Computed values

amorphous InGaZnO4 of low density (5.53 g/cm³), O atom (bonded to 2 In and 1 Ga; 3.34 Å from the defect) at an O vacancy holding two H (charge +2; as one H on metal and a hydroxyl; the missing O was bonded to 1 In and 2 Ga; nearest metals Ga at 1.7 Å, In at 2.2 Å, Ga at 2.5 Å, Zn at 3.0 Å and Ga at 3.5 Å)
functional: r²SCAN
remark: not checked against measurements; a learned potential made the glass; without the cell's charged background, about 0.2 eV higher per unit of positive charge; with the core hole its sign may differ
initial-state O 1s binding-energy shift (relative to its element's mean in the defect-free film): 0.05 eV
initial-state O 1s binding-energy shift (relative to the same atom without the defect): 0.00 eV

nonpolar o-phase (Pbcn) HfO2 (001) film with 6 layers of metal ions and vacuum on both sides, Miller indices referred to a 4.9 × 5.7 × 5.2 Å cell, 1 H2O adsorbed per 28 Å² surface cell on each side
functional: r2SCAN on r2SCAN+rVV10 geometries
remark: the same calculation in r2SCAN+rVV10 missed its lab check
surface energy (mean of both faces, relative to the crystal and free H2O at 0 K): 0.75 J/m²
energy change from the bare film (per H2O taken up, negative if favorable): -1.821 eV

H atom transfer from adsorbed CH3C(CH2)NCCH2 to the Si-terminated CoSi2(111) surface, leaving CH3C(CH)NCCH2*
functional: r2SCAN+rVV10//rev-vdW-DF2
remark: not checked against measurements
reaction energy (each species adsorbed separately): -0.35 eV

H3PO4-promoted Si–N hydrolysis of the silicon nitride model cluster Si(NHSiH3)2(NH2)-NH2 in water, explicit solvation by 3 further H2O, 1 mol dm⁻³ etchant, by an associative mechanism
functional: r2SCAN-D4/SMD//B3LYP-D4
remark: this method missed its lab check
Gibbs energy of the product complex relative to the separated reactants (25 °C): -81.4 kJ/mol

polar orthorhombic (space group No. 29) ZrO2 with Y on 6.25% of cation sites, compensating V_O on 1.56% and uncompensated V_O on 1.56% of O sites, cell and ions relaxed to zero stress, single Zr30Y2O62 SQS cell, single-domain state, 1 along the long axis, 3 along P measured from the fluorite phase
functional: HSE
remark: not checked against measurements
piezoelectric constant d33: -1.8 pm/V
piezoelectric constant d31: -2.1 pm/V
piezoelectric constant d32: -2.3 pm/V
piezoelectric constant d15: -2.5 pm/V
piezoelectric constant d24: 8.3 pm/V
piezoelectric constant d33,f of a clamped film (along c): -3.17 pm/V

clean Rh(111) surface, O atom (bonded to C; O-C 1.14 Å; one of 2 alike) of intact adsorbed dicobalt hexacarbonyl tert-butylacetylene, areal coverage of 1.01 per square nanometer
functional: PBEsol ΔSCF on r2SCAN+rVV10 geometries
remark: its lab check passed, but had no case like this; at best metastable, as a reacted form is lower
core-level O 1s binding energy (from the Fermi level, calibrated to one measured line): 532.71 eV

the Σ39 (752)[-111] symmetric tilt grain boundary in diamond-cubic Si
functional: r²SCAN
remark: from thin grains and few k-points, so it can be tenths of an eV off
highest occupied level relative to the bulk valence band maximum: -0.05 eV
lowest empty level relative to the bulk conduction band minimum: 0.20 eV

an isolated pair of neutral S and Xe atoms, lowest electronic state found, head-on collision, by centre-of-mass energy
functional: scalar-relativistic MP2
remark: not checked against measurements
distance of closest approach (at 1000 eV): 0.587 Å

Bi-substituted anatase TiO2 with 2 Bi on the Ti sublattice and 1 vacancy on the O sublattice per 8 f.u., most stable configuration found, cell and ions fully relaxed, P-1 symmetry, ideal anatase axes (a ≤ b)
functional: DFT-LDA
remark: the same calculation in r2SCAN+rVV10 missed its lab check; the anatase cell is probably only metastable
soft-mode frequency along a: 247 cm-1
soft-mode frequency along b: 120 cm-1
soft-mode frequency along c: 110 cm-1
soft-mode share of the ionic permittivity along a: 0.16
soft-mode share of the ionic permittivity along b: 0.16
soft-mode share of the ionic permittivity along c: 0.18

α-quartz SiO2 (P3_221), N_i, net magnetization 1 μB (q = 0), 0 μB (q = -1)
functional: DD-r2SCAN
mass-weighted displacement ΔQ between the charge states (0/-1): 6.96 amu^½ Å
largest displacement of an atom between the charge states (0/-1): 0.48 Å

Al(111) clean surface, reaction MoCl4* → MoCl3* + Cl* (further dissociation; following MoCl5 → MoCl4* + Cl*; the grafted Mo is bonded to four Al of the surface), cell cross-section 1.10 nm² parallel to the surface
functional: r2SCAN+rVV10
remark: not checked against measurements; a higher saddle may lie on the way; other bonds change too; the saddle covers only part of the step; the saddle may be that of another motion
activation barrier: 0.82 eV
reverse barrier: 0.07 eV

the aqueous oxidation of the Ge-Ge bond of GeH(GeH3)(OH)-GeH3 (a cluster model of germanium) by peracetic acid, 3 further explicit waters, etchant at 1 mol/L, multistep oxidation
functional: LC-ωPBE-D3(BJ)/SMD//B3LYP-D4
remark: this method missed its lab check
Gibbs energy of the reactant complex relative to the separated reactants (25 °C): 10.5 kJ/mol
Gibbs energy of the first transition state relative to the separated reactants (Ge-O forms and 2 H transfers, 25 °C): 77.1 kJ/mol
Gibbs energy of the first intermediate relative to the separated reactants (adduct, 25 °C): 77.1 kJ/mol
Gibbs energy of the second intermediate relative to the separated reactants (adduct, 25 °C): 22.7 kJ/mol
Gibbs energy of the third transition state relative to the separated reactants (Ge-O forms, Ge-Ge breaks and O-O breaks, 25 °C): 131.4 kJ/mol
Gibbs energy of the product complex relative to the separated reactants (25 °C): -359.9 kJ/mol

Si4O5N2/Si(001), Si dangling bond (backed by three Si, a model of the Pb1 centre) with added NH2 near the interface, 1.1 Å deep in Si, measured from interface 2
functional: HSE
remark: one site in one model; the site was built around H, so may be tight; a lower structure may be missing; not checked against measurements
passivation reaction energy (negative if exothermic) exchanging atoms with N2 molecules and H2 molecules (Fermi level at mid-gap of Si): -1.42 eV
passivation reaction energy (negative if exothermic) from NH3, releasing 1/2 H2 (Fermi level at mid-gap of Si): -0.31 eV

SiH(NMe2)3 adsorbed on bare rutile SnO2(110), coverage 0.78 per nm², reacted: split into SiC6H18N3 (on O and Sn) and H (on O), 1 Si-H bond opened
functional: r2SCAN+rVV10
remark: not checked against measurements; electrons probably enter the slab's conduction band, so it's sensitive to the cell and method; depends on the slab's thickness; other products may be lower
reactive adsorption energy from the gas (negative if exothermic): -4.38 eV

dissociative ionization of gaseous IrF2(NH2) into IrF(NH2) + F⁺ + 2 e⁻ by electron impact
functional: r2SCAN-D4//ωB97X-D3(BJ)
remark: not checked against measurements; a ground state's spin is unsure
thermochemical threshold energy at 0 K: 21.44 eV

H at the coherent Rh(111)/Ru(0001) interface, lowest-energy site, 1 solute per 0.75 nm², 1:1 coincidence of surface cells, 0° rotation, Ru strained -0.6% and -0.6%
functional: r²SCAN
remark: an idealized interface, with no sites tried inside the Ru
shortest H-Rh distance from the solute: 1.90 Å
Bader charge of the H solute: -0.11 e
Voronoi volume of the H solute: 7.4 Å³

Ti5Si3(0001) surface (Si/Ti-terminated) containing one Ti_Si defect at a depth of 5.1 Å
functional: rev-vdW-DF2
height of Ti above the clean surface's top atoms: -5.09 Å
displacement of Ti from the lattice site: 0.14 Å
distance from Ti to the nearest Ti: 2.62 Å
distance from Ti to the nearest Si: 2.80 Å
Bader charge of Ti: -0.25 e
largest displacement of a host atom: 0.18 Å

clean Ru(0001) surface, methoxo(methyl)bis(methylcyclopentadienyl)hafnium adsorbed on a full inhibitor layer of butanethiol (bound by BuSH → C4H9S* + ½ H2; 5.7 per nm²), less one molecule per cell,, cell footprint 1.57 nm²
functional: transition-state theory on r2SCAN+rVV10
remark: not checked against measurements; with estimated vibrations
Arrhenius activation energy of molecular desorption (250 °C): 0.66 eV
log10 of the prefactor of molecular desorption in s⁻¹ (250 °C): 18.8
log10 of the rate constant of molecular desorption in s⁻¹ (150 °C): 10.9
log10 of the rate constant of molecular desorption in s⁻¹ (250 °C): 12.4

β-Si3N4, Y_Si, net magnetization 1 μB (q = 0), 0 μB (q = -1)
functional: HISS
remark: such values missed their lab check
emission width at 0 K (electron capture at charge 0): 0.67 eV

gas-phase dissociation IrMeCl3⁺ → IrCl3⁺ + CH3
functional: ωB97M-V//ωB97X-D3(BJ)
remark: not checked against measurements; a ground state's spin is unsure
dissociation energy at 0 K: 2.86 eV

solid Si2H6O (SMILES [SiH3]O[SiH3]), molecular solid, space group P212121, 4 formula units in the primitive cell
functional: PBE0-D4//rev-vdW-DF2
remark: the same calculation in rev-vdW-DF2 missed its lab check on differences between like compounds; melting and decomposition are ignored
log10 of the vapor pressure in Pa (-150 °C): -4.0
log10 of the vapor pressure in Pa (-100 °C): 1.4
log10 of the vapor pressure in Pa (-50 °C): 4.3
log10 of the vapor pressure in Pa (25 °C): 6.8
sublimation temperature at a vapor pressure of 1 Torr: 183 K

oxygen interstitial in a-Ga2O3, at a site where it rests at charge 0 as a peroxide ion, with O bonded to Ga at 1.93 Å, Ga at 1.95 Å, and O bonded to Ga at 1.93 Å
functional: HISS
remark: a learned potential made the glass; not checked against measurements, and a related check on crystals missed; one site in one model
transition level below conduction band (0/-2): 1.63 eV
transition level above valence band (0/-2): 3.10 eV

m-ZrO2, Ga_i migration, path: the lowest for long-range travel within one plane, charge +3
functional: HSE
remark: a rival form or path lies close; not checked against measurements
lowest principal value of the saddle's elastic dipole less the ground state's orientation average (positive if it expands the crystal): -8.0 eV
middle principal value of the saddle's elastic dipole less the ground state's orientation average (positive if it expands the crystal): 15.4 eV
highest principal value of the saddle's elastic dipole less the ground state's orientation average (positive if it expands the crystal): 20.4 eV

MoO2(C2H4)Br(a) → MoO2Br(a) + C2H4(a) on the molybdenum (110) surface
functional: rev-vdW-DF2
remark: this method missed its lab check
activation barrier from the adsorbed reactant: 0.49 eV

H2O adsorbed on bare bixbyite-structured In2O3(111), adsorbed without dissociation, 0.56/nm²
functional: rev-vdW-DF2//r2SCAN+rVV10
adsorption energy (negative if bound): -0.83 eV

isolated Mg⁰–Mn⁰ atom pair, lowest-lying state found, classical elastic scattering, repulsive part of the interaction, vs. relative kinetic energy
functional: scalar-relativistic MP2
remark: not checked against measurements; less sure, as one determinant describes the pair poorly
momentum-transfer cross section (at 100 eV): 2.94 Å²
momentum-transfer cross section (at 300 eV): 1.64 Å²
momentum-transfer cross section (at 1000 eV): 0.743 Å²
momentum-transfer cross section (at 3000 eV): 0.340 Å²

the gas-phase reaction BH2(OEt) → BH2 + OEt
functional: ωB97M(2)//PBE0-D3(BJ)
remark: not checked against measurements
bond dissociation enthalpy at 298 K: 590.2 kJ/mol

amorphous In-Ga-Zn oxide (In:Ga:Zn = 3:1:2), O atom (bonded to 1 In, 1 Ga and 1 Zn; 3.80 Å from the defect) at interstitial H (charge -1; as a hydroxyl; nearest metals In at 2.6 Å, In at 2.6 Å, Ga at 2.7 Å, Zn at 2.8 Å and In at 3.1 Å)
functional: r²SCAN
remark: such values missed their lab check; a learned potential made the glass; it may ionize in a larger cell; metals trap two of the electrons, and in HSE06 such forms are almost never as stable as charge +1
quadrupole coupling C_Q of ¹⁷O: 4.20 MHz
field-gradient asymmetry η: 0.59

superlattice of alternating (001) layers of perovskite SrTiO3 and BaZrO3, 2 and 2 cation planes in turn, stress-free, space group Pc, pseudocubic axes a ≤ b
functional: DFT-LDA
remark: the same calculation in r2SCAN+rVV10 missed its lab check; the cell is polar, so this may be a frozen ferroelectric's response; omits the quantum motion that keeps real SrTiO3 non-polar
soft-mode frequency along a: 144 cm-1
soft-mode frequency along b: 144 cm-1
soft-mode frequency along c: 186 cm-1
soft-mode share of the ionic permittivity along a: 0.08
soft-mode share of the ionic permittivity along b: 0.08
soft-mode share of the ionic permittivity along c: 0.31

4H-SiC, Au_i, N↑ − N↓ equivalent to 1 μB at q = +2 and 0 μB at q = +1, higher-lying local minimum at q = +1
functional: r²SCAN
remark: such values missed their lab check
relaxation energy (charge +2, from the geometry of charge +1): 0.28 eV
Huang Rhys factor (charge +2, from the geometry of charge +1): 7.2
effective phonon energy (charge +2, along the +2/+1 configuration coordinate): 30 meV
relaxation energy (charge +1, from the geometry of charge +2): 0.29 eV
Huang Rhys factor (charge +1, from the geometry of charge +2): 7.5
effective phonon energy (charge +1, along the +2/+1 configuration coordinate): 31 meV

gaseous MoCp2F2, name: bis(cyclopentadienyl)difluoromolybdenum
functional: ωB97M-V//ωB97X-D3(BJ)
ground-state spin multiplicity: 1

luberoite (Pt5Se4), r2SCAN cell and atomic positions, with c > a > b
functional: GGA-PBEsol
mean Fermi velocity: 5.32 ×10⁵ m/s